First-principles data

With optB88-vdW//r2SCAN+rVV10, we obtain for MoCl5 adsorbed on clean (111) facet of Pt (1.07 nm² supercell) (remark: not checked against measurements; includes a change of the surface's moments; its electronic state is in doubt) an adsorption energy of the intact molecule, negative when bound of -2.50 eV.
With PBEsol on r2SCAN+rVV10 geometries, we obtain for perovskite SrTiO3 with 2 Y substituting for Ti and 1 O vacancy per 8 formula units (lowest-energy config. found, stress = 0, SG P1, pseudocubic a ≤ b ≤ c) (remark: not checked against measurements) a mean Sr Born charge Z* parallel to a of 2.48 e, an avg. Sr Born effective charge (BEC, bb component) of 2.56 e, an average Born effective charge of Sr along the c axis of 2.56 e, a mean Ti Born charge Z* parallel to a of 5.47 e, an avg. Ti Born effective charge (BEC, bb component) of 5.69 e and an average Born effective charge of Ti along the c axis of 4.88 e.
Calculations on aqueous-phase Si–N bond cleavage by H2O in the silicon nitride model cluster Si(OH)3-N(SiH3)2 (associative route in pure H₂O, 3 explicit waters in addition to the reactants) with ωB97M-V/C-PCM//B3LYP-D4 (remark: this method missed its lab check; the change with temperature is unreliable; ωB97M-V's Si-N barriers are far below those from measured etch rates) yield a per-bond log10 TST rate (rate in s⁻¹) in water alone at T = 80 °C of -4.7 and a per-bond log10 TST rate (rate in s⁻¹) in water alone at T = 160 °C of -3.4.
With B2GP-PLYP-D3(BJ)//ωB97X-D3(BJ), we obtain for the gas-phase electron-impact dissociative ionization CH2OH + e⁻ → H⁺ + HCHO + 2e⁻ (parent molecule: hydroxymethyl radical) (remark: not checked against measurements) a 0 K thermochemical threshold energy of 14.77 eV.
With ωB97M-V/C-PCM//B3LYP-D4, we obtain for Si-C cleavage by NH2O⁻(aq) in Si(OH)3-CH2SiH3 (cluster model for SiC or SiCO) (3 additional explicit H₂O, etchant at 1 mol L⁻¹, associative reaction path) (remark: this method missed its lab check) a G(reactant complex) − G(separated reactants) at 25 °C of -32.9 kJ mol⁻¹, a relative Gibbs energy of TS1 (Si-O formation, 25 °C, separated reactants taken as zero) of 19.2 kJ mol⁻¹, a free energy ΔG of the reaction intermediate referenced to infinitely separated reactants (adduct, 25 °C) of 6.1 kJ mol⁻¹, a ΔG_TS2 relative to the free reactants (Si-C breaking with H transfer, T = 25 °C) of 92.0 kJ mol⁻¹ and a G(product complex) − G(separated reactants) at 25 °C of -90.2 kJ mol⁻¹.
Calculations on an isolated pair of neutral Fe and Ge atoms (lowest electronic state found) with scalar-relativistic r2SCAN yield a HOMO energy at 0.6 Å of -5.64 eV, a HOMO energy at 0.7 Å of -5.07 eV, a HOMO energy at 0.8 Å of -4.95 eV, a HOMO energy at 0.9 Å of -4.71 eV, a HOMO energy at 1 Å of -4.16 eV and a HOMO energy at 1.1 Å of -3.95 eV.
With HSE06 ΔSCF on r2SCAN+rVV10 geometries, we obtain for a surface Zr atom (bonded to 6 O, and to N of the adsorbate; 1.5 Å below the adsorbate-free surface's top heavy atom) beside intact adsorbed pyridine on hydroxylated monoclinic ZrO2(-111) surface (4.5 bridging OH/nm²) (adsorbed at a surface density of 0.75 × 10¹⁴ per cm²) (remark: its lab check passed, but had no case like this; less sure for a transition metal in a compound) a Zr 3d5/2 binding energy shift relative to the substrate peak of -0.22 eV.
With rev-vdW-DF2, we obtain for SiH3 on Si-terminated C54 TiSi2(111) with 8.8 preadsorbed Si atoms per nm² (surface cell area 1.36 nm²) (remark: this method missed its lab check on clean surfaces) a ΔE_form (ref. SiH4(g) and H2(g)) of -0.56 eV and a ΔE_ads relative to the clean surface (positive = weaker adsorption) of -0.16 eV.
With ωB97M-V with measured sublimation enthalpies, we obtain for the reaction Rh(acac)3(g) + 3/2 BH3(g) → Rh(s) + 3/2 BH2OC(CH3)(CHC(CH3)(O))(g) + 3/2 Hacac(g) (Hacac: acetylacetone (enol), acac: acetylacetonate) (remark: this method missed its lab check) a ΔH_298K for the reaction of -3.78 eV.
Calculations on the reaction B-O + HF → B-F + H-O of one molecule with one B-O bond in B-doped silica glass with B/Si = 4/15 (simulated as Si30B8O72) (lowest value found among bonds of this type) with r2SCAN+rVV10 (remark: this method missed its lab check on reaction energies; the glass is a bond-switching model) yield a reaction energy relative to the gas-phase molecule and the pristine glass (negative = exothermic) of -1.04 eV.
With HSE, we obtain for substitutional Mn–Te vacancy complex, with Mn at the Mo site, in freestanding monolayer 2H-MoTe2 (remark: not checked against measurements) a pair binding energy for neutral defects (positive means attraction) of 1.13 eV.
With optB88-vdW//rev-vdW-DF2, we obtain for the reaction MoO2Cl2(g) + 2 SiCl4(g) + 7 H2(g) → MoSi2(s) + 10 HCl(g) + 2 H2O(g) (remark: this method missed its lab check, putting depositions too far uphill) an electronic contribution to the reaction energy of 5.98 eV, a Gibbs reaction energy at 200 °C, all gases at 1 bar each of 4.66 eV, a Gibbs reaction energy at 300 °C, all gases at 1 bar each of 4.31 eV and a Gibbs reaction energy at 400 °C, all gases at 1 bar each of 3.96 eV.
With LAK on r2SCAN geometries, we obtain for a Ga atom (bonded to 4 O; 3.76 Å from the defect) at an O vacancy (charge 0; the missing O was bonded to 1 Ga and 2 Zn; nearest metals Ga at 1.4 Å, Zn at 1.8 Å, Ga at 2.9 Å, Zn at 3.1 Å and Ga at 3.8 Å) in a-InGaZnO4 (low density, 5.53 g/cc) (remark: such values missed their lab check; a learned potential made the glass) a ⁷¹Ga NMR quadrupolar coupling parameter C_Q of -14.0 MHz.
Calculations on a 6-atom Sn cluster on Si(111), with one H on each top Si atom (lowest form found, unreacted with the surface) with r2SCAN+rVV10 (remark: this method missed its lab check) yield an energy gain per atom on clustering of isolated adatoms (positive if clustering is favorable) of 1.95 eV and an average binding energy per atom of the supported cluster, free-atom reference (positive = bound) of 2.75 eV.
With scalar-relativistic r2SCAN, we obtain for a neutral He atom interacting with a neutral Ca atom in vacuum (lowest-lying state found, taken as positive with the positive pole at Ca) a dipole moment at R = 0.05 Å of 0.76 D, a dipole moment at R = 0.07 Å of 1.14 D, a dipole moment at R = 0.1 Å of 1.33 D, a dipole moment at R = 0.125 Å of 0.93 D, a dipole moment at R = 0.15 Å of 0.83 D and a dipole moment at R = 0.2 Å of 0.60 D.
Calculations on *SiClI3 → *SiI3 + *Cl on NbSi2(10-12) (Si-terminated) with harmonic transition-state theory on RPBE//rev-vdW-DF2 (remark: the path may rise further; only an estimate, as no saddle converged) yield a log10 of the reverse reaction rate per site in s⁻¹ at unit coverages and 300 °C of 1.3 and a log10 of the reactive sticking coefficient at 300 °C of -9.5.
With CCSD(T)//ωB97X-D3(BJ), we obtain for the electron-impact fragmentation of InHFCl gas into the cation InFCl⁺ and the atomic anion H⁻ (remark: not checked against measurements) a 0 K thermochemical threshold energy of 10.71 eV.
Calculations on gaseous Hf(MeCp)2 (name: bis(methylcyclopentadienyl)hafnium) with B2GP-PLYP-D3(BJ)//ωB97X-D3(BJ) (remark: the singlet is spin-contaminated, so the true gap is probably about twice this; a ground state's spin is unsure) yield a singlet–triplet splitting ΔEST (singlet minus triplet, no ZPE) of 0.03 eV.
Calculations on the homogeneous gas-phase silylation step TaBr5 + SiH4 → Ta(SiH3)Br4 + HBr with ωB97X-D3(BJ) yield a ΔSr(T = 298 K, P = 1 bar) of 16.7 J/(mol K) and a zero-point energy difference (products minus reactants) of -2.3 kJ mol⁻¹.
Calculations on an O atom (of a hydroxyl; neighbours In at 2.23 Å (which has 6 O), In at 2.31 Å (6 O), In at 2.32 Å (7 O); H at 0.981 Å; 0.98 Å from the defect) at interstitial H (charge -1; as a hydroxyl; nearest metals In at 2.5 Å, In at 2.6 Å, In at 2.7 Å, Zn at 2.8 Å and In at 2.8 Å) in amorphous indium gallium zinc oxide with an atomic ratio of In:Ga:Zn = 3:1:1 with LAK ΔSCF on r2SCAN geometries (remark: a learned potential made the glass; metals trap two of the electrons, and in HSE06 such forms are almost never as stable as charge +1; includes a lasting rearrangement of the glass; without the cell's charged background, about 0.2 eV higher per unit of positive charge) yield a ΔBE(O 1s) relative to the O mean in the defect-free film of 1.31 eV.
Calculations on the O atom (of those within 4 Å) whose 1s level changes most at an O vacancy (charge 0) in amorphous indium gallium zinc oxide with an atomic ratio of In:Ga:Zn = 3:1:2 with r2SCAN ΔSCF (remark: not checked against measurements; a learned potential made the glass; some sites may ionize in a larger cell; some sites include a lasting rearrangement of the glass) yield an O 1s core-level shift (CLS) averaged over 18 sites and referenced to the mean O binding energy in the defect-free film of -0.02 eV, a ΔBE(O 1s) relative to the O mean in the defect-free film (min of 18 sites) of -0.52 eV, a maximum ΔEB(O 1s) over 18 sites, referenced to the mean for O in the defect-free film of 0.61 eV, an O 1s XPS BE shift variability between sites (1 SD, n = 18) of 0.34 eV, an O 1s XPS binding energy shift from the oxygen average of the defect-free film, mean of the 3 sites coordinated to 3 In and 1 Zn of -0.30 eV and a mean shift in O 1s core-electron binding energy (ΔCEBE) across the 3 sites whose first coordination shell is 1 In, 1 Ga and 2 Zn, measured from the O average in the defect-free film of 0.10 eV.
Calculations on the reaction O(surface) + F2(g) → 2 F(surface) + 1/2 O2(g) on rearranged F-containing amorphous SiO2 after replacement of 0.7 O/nm² with 2 F each (1.45 nm² surface cell) with HSE06//r2SCAN+rVV10 (remark: not checked against measurements; one patch of a glass that a learned potential made) yield a mean reaction energy between zero coverage and this coverage of -4.44 eV.
With PBE0-D3(BJ)//ωB97X-D3(BJ), we obtain for the gas-phase electron-impact dissociative ionization TiH2Cl + e⁻ → H⁺ + TiHCl + 2e⁻ (remark: not checked against measurements) a 0 K thermochemical threshold energy of 16.04 eV.
Calculations on the reaction [C5HF6O2]* + MoO2Cl2 → Cl* + [C5HF6O2]MoO2Cl at a full inhibitor layer of hexafluoroacetylacetone (enol) (bound by Hhfac + OH* → C5HO2F6* + H2O; 2.7 per nm²), less one molecule per cell, on a-Al2O3 slab with 7.2 surface OH per nm² (10 Pa gas pressure, 1.11 nm² cell) with transition-state theory on ωB97M-V//r2SCAN+rVV10 (remark: not checked against measurements; from a constrained structure, not a true saddle; one patch of a glass that a learned potential made; the constraint may raise the top; the products lie above the transition state; the slab has a lower form; with estimated vibrations) yield a log10 of the net rate per site in s⁻¹ at 250 °C, ignoring competing reactions of -6.9, a log10 of the net rate per site in s⁻¹ at 400 °C, ignoring competing reactions of -5.9 and a log10 of the net rate per site in s⁻¹ at 550 °C, ignoring competing reactions of -5.3.